With ωB97X-D3(BJ), we obtain for gaseous Hf(OH)3⁺ (singlet, cation of: trihydroxohafnium) a q$_{Hirshfeld}$(Hf) of 1.32 e and a Hirshfeld charge per hydroxo ligand of -0.11 e.
With ωB97X-D3(BJ), we obtain for gaseous HfF3(NMe2)⁺ (doublet, cation of: (dimethylamido)trifluorohafnium) (remark: a structure keeps a stray imaginary mode) a q$_{Hirshfeld}$(Hf) of 1.13 e, a Hirshfeld (stockholder) charge of each F atom of -0.23 e, a Hirshfeld charge on the NMe2 ligand of 0.55 e, a Hirshfeld spin population ρ$_{spin}$(Hf) of 0.04, a per-atom F Hirshfeld spin population of 0.01 and a sum of Hirshfeld atomic spin populations over the dimethylamido ligand of 0.95.
With ωB97X-D3(BJ), we obtain for gaseous HfOI (name: iodooxohafnium) a q$_{Hirshfeld}$(Hf) of 0.65 e, a q$_{Hirshfeld}$(O) of -0.48 e, a q$_{Hirshfeld}$(I) of -0.17 e, a Hirshfeld spin population ρ$_{spin}$(Hf) of 0.95, a Hirshfeld spin population ρ$_{spin}$(O) of 0.00 and a Hirshfeld spin population ρ$_{spin}$(I) of 0.04.
Calculations on gaseous HfCp(NH2)⁺ (doublet, cation of: amido(cyclopentadienyl)hafnium) with ωB97X-D3(BJ) yield a q$_{Hirshfeld}$(Hf) of 0.87 e, a Hirshfeld charge of the cyclopentadienyl ligand of 0.20 e, a Hirshfeld fragment charge of the amide (NH2) ligand of -0.07 e, a Hirshfeld spin population ρ$_{spin}$(Hf) of 0.86, a Hirshfeld spin density on the cyclopentadienyl ligand of 0.11 and a Hirshfeld spin density on the amido ligand of 0.02.
With ωB97X-D3(BJ), we obtain for gaseous HfOF⁺ (singlet, cation of: fluorooxohafnium) a q$_{Hirshfeld}$(Hf) of 1.57 e, a q$_{Hirshfeld}$(O) of -0.37 e and a q$_{Hirshfeld}$(F) of -0.20 e.
Calculations on gaseous HfCpF (name: (cyclopentadienyl)fluorohafnium) with ωB97X-D3(BJ) yield a q$_{Hirshfeld}$(Hf) of 0.45 e, a Hirshfeld charge of the cyclopentadienyl ligand of -0.14 e and a q$_{Hirshfeld}$(F) of -0.31 e.
Calculations on gaseous HfF⁺ (singlet, cation of: hafnium monofluoride) with ωB97X-D3(BJ) yield a q$_{Hirshfeld}$(Hf) of 1.15 e and a q$_{Hirshfeld}$(F) of -0.15 e.